DFT results

An O atom (bonded to 2 In, 1 Ga and 2 Zn; to 1 In, 1 Ga and 2 Zn without the defect; 3.29 Å from the defect) at interstitial H (charge -1; as H on metal; nearest metals In at 1.7 Å, Ga at 1.9 Å, Zn at 2.9 Å, Ga at 3.0 Å and Ga at 3.2 Å) in amorphous In-Ga-Zn-O (In:Ga:Zn = 3:1:2) was studied in DFT-r2SCAN (remark: not checked against measurements; a learned potential made the glass; usually not the lowest form at this charge; without the cell's charged background, about 0.2 eV higher per unit of positive charge; with the core hole its sign may differ), where its initial-state O 1s binding energy relative to the average for oxygen in the defect-free film equals -0.21 eV and its O 1s binding energy shift in the initial-state approximation, relative to the same atom without the defect equals -0.07 eV.